First-principles data

| compound | symmetry | system | measured | theory | remark | E_vac − E_CBM [eV] |
|---|---|---|---|---|---|---|
| trigonal Al1 Ga2 N3 (11-20) | P3m1, No. 156 | d_slab = 8.0 Å | - | GGA-PBE | - | 3.97 |
| trigonal S1 Se1 Sn1 | P3m1, No. 156 | nanosheet, number of layers: 3 | - | r2SCAN+rVV10 | doubtful | 5.57 |
| monoclinic Al1 O4 Ta1 (001) | C2/m, No. 12 | d_slab = 6.2 Å | - | PBE0@PBE | - | 1.61 |
| tetragonal ordered Sc0.75Al0.25N (100) | I4/mmm, No. 139 | d_slab = 8.8 Å | - | GGA-PBEsol | - | 3.24 |
| trigonal S1 Se2 Sn3 (10-10) | P-3m1, No. 164 | d_slab = 14.4 Å | - | GGA-PBE | - | 4.17 |
| beta-Si3N4 (0001) | P63/m, No. 176 | d_slab = 7.3 Å | Si3N4 (amorphous): electron affinity = 2.1 eV | GGA-PBEsol | - | 3.98 |
| diamond-cubic Ge | Fd-3m | (111) surface, 16.6 Å film, hydrogen-capped | - | GGA-PBE | - | 4.24 |
| M'-YTaO4 | P2/c | (010) surface, 10.8 Å film | - | GGA-PBE | - | 3.28 |
| rhombohedral ordered Mg0.25Zn0.75O (11-20) | R-3m, No. 166 | d_slab = 7.6 Å | - | PBE+D3 | - | 4.75 |
| trigonal Mo1 Se1 Te1 | P3m1, No. 156 | nanosheet, 1 monolayer | - | optB88-vdW | doubtful | 4.37 |
| trigonal Cd1 Mg1 S1 Se1 (11-20) | P3m1, No. 156 | d_slab = 8.3 Å | - | GGA-PBEsol | - | 3.97 |
| S2 Se1 Zr1 | - | hafnium substituting for zirconium (Hf_Zr) (next to 4 S and 4 Se) in a sheet, 1 out of 8 | - | GGA-PBEsol | doubtful | 4.84 |